Simulation summary

1. AgAuH₂S₂ (P2/c, monoclinic): r2SCAN+D4 lowest optical phonon frequency at Γ 19 cm⁻¹, highest Γ-point phonon frequency including LO–TO splitting 2556 cm⁻¹
2. lead iodide (Pmmn, orthorhombic): r2SCAN+rVV10 lowest optical phonon frequency at Γ 23 cm⁻¹, highest Γ-point phonon frequency including LO–TO splitting 128 cm⁻¹, lowest principal static relative permittivity 7.29
3. LuAgTe₂ (P4̄2₁m, tetragonal): r2SCAN+rVV10 lowest optical phonon frequency at Γ 37 cm⁻¹, maximum vibrational wavenumber 164 cm⁻¹
4. KBaP (P6̄2m, hexagonal): r2SCAN+rVV10 lowest optical phonon frequency at Γ 51 cm⁻¹, highest Γ-point phonon frequency including LO–TO splitting 257 cm⁻¹, mean wavenumber of the polar vibrational modes 76 cm⁻¹
5. YCuS2 (P21/c): r2SCAN+rVV10 lowest optical phonon frequency at Γ 65 cm⁻¹, highest Γ-point phonon frequency including LO–TO splitting 339 cm⁻¹
6. aluminum phosphate (I4̄3d, cubic): r2SCAN+rVV10 lowest optical phonon frequency at Γ 55 cm⁻¹, highest Γ-point phonon frequency including LO–TO splitting 1253 cm⁻¹
7. Ti2Be (I4/mcm): r2SCAN lowest optical phonon frequency at Γ 207 cm⁻¹, highest Γ-point phonon frequency without LO–TO splitting 793 cm⁻¹
8. HgPO₂F₂ (P1̄, triclinic): r2SCAN+rVV10 lowest optical phonon frequency at Γ 39 cm⁻¹, highest Γ-point phonon frequency including LO–TO splitting 1296 cm⁻¹
9. Cs₂S₂O₃·H₂O (C2/m, monoclinic): r2SCAN+rVV10 lowest optical phonon frequency at Γ 40 cm⁻¹, highest Γ-point phonon frequency including LO–TO splitting 3512 cm⁻¹
10. PbGe₂Br₃Cl₃ (P1, triclinic): r2SCAN+rVV10 lowest optical phonon frequency at Γ 36 cm⁻¹, highest Γ-point phonon frequency including LO–TO splitting 294 cm⁻¹, total hyperbolic bandwidth 219 cm⁻¹, lowest polar phonon frequency 36 cm⁻¹
11. CdI2-type germanium diiodide: r2SCAN+rVV10 lowest optical phonon frequency at Γ 60 cm⁻¹, highest Γ-point phonon frequency including LO–TO splitting 188 cm⁻¹, lowest principal static relative permittivity 6.10
12. BaGa₂SiS₆ (P1, triclinic): r2SCAN+rVV10 lowest optical phonon frequency at Γ 63 cm⁻¹, highest Γ-point phonon frequency including LO–TO splitting 558 cm⁻¹, mean wavenumber of the polar vibrational modes 84 cm⁻¹